{"formula": "Mg₃AuAg₂ intermetallic", "case": "(101) thin film, about 9 Å thick ({310} on the underlying cubic axes), with Cd for the outermost Ag", "xc": "HSE", "WF [eV]": 3.63}
{"formula": "tetragonal Zr₂TiNi₄Sb₄ (zirconium titanium nickel antimonide)", "sg": "#121", "case": "Bi on the Sb site (BiSb) (site 1 of 2), 1 in 12", "xc": "GGA-PBEsol", "ΔE_sub [eV]": 0.74}
{"formula": "hexagonal pentatitanium trisilicide", "sg": "#193", "case": "Lu on the Ti site (LuTi) (8-fold site), 1 in 20", "xc": "mBEEF", "density of states within about 0.4 eV of the Fermi energy [states/eV per atom]": 0.659}
{"formula": "hexagonal Sr₂PdCuAs₂ (strontium palladium copper arsenide)", "sg": "#187", "xc": "r²SCAN", "density of states within about 0.2 eV of the Fermi energy [states/eV per atom]": 0.226}
{"formula": "orthorhombic germanium dioxide", "sg": "#62", "case": "In on the Ge site (InGe), 1 in 8", "xc": "GGA-PBEsol", "net μ_spin per cell [μ_B]": 0.999, "highest spin moment of any atom [μ_B]": 0.171}
{"formula": "tetragonal TaNi₄P₂ (tantalum nickel phosphide)", "sg": "#136", "xc": "GGA-PBEsol", "remark": "without LO-TO splitting", "highest-frequency Γ mode without LO–TO splitting [cm-1]": 441}
{"formula": "rhombohedral Zr₂Nb₃Fe intermetallic", "sg": "#166", "case": "Sc on the Nb site (ScNb), 16.7% Sc", "xc": "HISS", "density of states within about 0.4 eV of the Fermi energy [states/eV per atom]": 0.653}
{"formula": "tetragonal dititanium carbide", "sg": "#141", "case": "Li on the Ti site (LiTi), 1 in 16", "xc": "GGA-PBEsol", "ΔE_sub [eV]": 2.68}
{"formula": "orthorhombic Fr₂Ni₃Te₄ (francium nickel telluride)", "sg": "#69", "xc": "r²SCAN+rVV10", "directionally averaged hole effective mass (harmonic mean) [m0]": 0.811}
{"formula": "orthorhombic VW₃ intermetallic", "sg": "#71", "xc": "HSE", "remark": "doubtful: the average over energy may be far from the value at the Fermi level itself, and can even change the other way", "density of states within about 0.4 eV of the Fermi energy [states/eV per atom]": 0.351}
{"formula": "rhombohedral SrCaSn₆ intermetallic", "sg": "#166", "xc": "GGA-PBEsol", "calculated band gap [eV]": 0.00}
{"formula": "monoclinic Mg₃Zn₄S₇ (magnesium zinc sulfide)", "sg": "#8", "case": "neutral Zn-site vacancy (VZn) (site 3 of 4), 42-atom cell, from the pure elements", "xc": "LDA", "remark": "doubtful: it includes the strain energy of another functional's geometry", "formation energy E_f [eV]": 4.56}
{"formula": "Ti2Mo2Ru", "sg": "I4/mmm", "xc": "r²SCAN+D3(BJ)-ATM", "density of states within about 0.2 eV of the Fermi energy [states/eV per atom]": 0.470}
{"formula": "PtPd3", "sg": "P-6m2", "case": "(11-20) surface, 6.8 Å film", "xc": "HSE", "calculated band gap [eV]": 0.00}
{"formula": "orthorhombic Hf₃Pd₄Bi₂Sb₂ (hafnium palladium bismuth antimonide)", "sg": "#42", "case": "Sc on the Hf site (ScHf) (site 2 of 2), 1 in 9", "xc": "r²SCAN", "calculated width of the largest electronic gap close to E_F [eV]": 0.268, "calculated electronic gap between occupied and empty levels [eV]": 0.000}
{"formula": "cubic Nb₃Cr intermetallic", "sg": "#225", "case": "(110) face, 11.2 Å film", "xc": "HISS", "WF [eV]": 4.59}